lone Cu ad-atom on Ir(111); r2SCAN+rVV10; nearest Ir neighbor distance at the minimum-energy binding site: 2.49 angstrom; adatom z coordinate at its ground-state site, with the clean surface's topmost atom at z = 0: 1.93 angstrom; q_Bader at the most stable adsorption site: 0.30 e; absolute value of the Hirshfeld-projected spin moment on the adatom, most stable site: 0.00 Bohr magnetons; relative energy of the hcp site with respect to the fcc site: 0.031 eV